melt-quenched amorphous InGaZnO4 (quench rate 270 K/ps), O atom (bonded to 2 In, 1 Ga and 1 Zn; to 1 In, 1 Ga and 1 Zn without the defect; 2.81 Å from the defect) at interstitial H (charge -1; as H on metal; nearest metals In at 1.8 Å, In at 2.8 Å, Zn at 3.1 Å, Ga at 3.1 Å and Zn at 3.3 Å) by r2SCAN meta-GGA (remark: such values missed their lab check; a learned potential made the glass; usually not the lowest form at this charge) → nuclear quadrupole coupling constant C_Q of ¹⁷O 2.44 MHz, η (EFG) 0.36